triclinic La2MnFeO6 [P-1, triclinic]; DFT-r2SCAN; Curie temperature: 261 K; mean field temperature: 395 K; Curie Weiss temperature: 375 K; magnon bandwidth: 126 meV; spin wave stiffness: 101 meV Å²; exchange stiffness: 2.4 pJ/m
ScCl [R-3m]; DFT-r2SCAN; Curie temperature: 170 K
orthorhombic Sc6Fe2Ga [Immm, orthorhombic]; DFT-r2SCAN; Curie temperature: 375 K; magnon bandwidth: 518 meV; spin wave stiffness: 649 meV Å²; exchange stiffness: 3.0 pJ/m
Sr2CaBiO6 [C2/m]; DFT-r2SCAN; Curie temperature: 108 K; spin wave stiffness: 658 meV Å²; exchange stiffness: 1.7 pJ/m
orthorhombic La5In2Te2 [Cmce, orthorhombic]; DFT-r2SCAN; Curie temperature: 173 K; mean field temperature: 282 K; Curie Weiss temperature: 279 K; magnon bandwidth: 439 meV
tetragonal K2IrBr2Cl4 [I4/mmm, tetragonal]; DFT-r2SCAN; Curie temperature: 144 K; mean field temperature: 192 K; Curie Weiss temperature: 192 K
tetragonal La8GaBi5 [I-4, tetragonal]; DFT-r2SCAN; Curie temperature: 167 K; mean field temperature: 241 K; Curie Weiss temperature: 241 K; magnon bandwidth: 416 meV
tetragonal Rb2CdCrCl6 [I4/mmm, tetragonal]; r2SCAN+U+rVV10; Curie temperature: 48 K; mean field temperature: 62 K; magnon bandwidth: 17 meV; spin wave stiffness: 62 meV Å²; exchange stiffness: 0.38 pJ/m
tetragonal Y2FeIn [P4/mmm, tetragonal]; DFT-r2SCAN; Curie temperature: 527 K; mean field temperature: 705 K; Curie Weiss temperature: 705 K
cubic Nb6PtSn [Pm-3, cubic]; DFT-r2SCAN; Curie temperature: 34 K; Curie Weiss temperature: 34 K; spin wave stiffness: 291 meV Å²; exchange stiffness: 1.0 pJ/m
tetragonal TiCo2Ga5 [I4/mmm, tetragonal]; DFT-r2SCAN; Curie temperature: 22 K; mean field temperature: 24 K; Curie Weiss temperature: 24 K; magnon bandwidth: 82 meV; spin wave stiffness: 414 meV Å²; exchange stiffness: 1.1 pJ/m
EuNi4B [P6/mmm]; r2SCAN+U; Curie temperature: 70 K; mean field temperature: 105 K; Curie Weiss temperature: 105 K; magnon bandwidth: 12 meV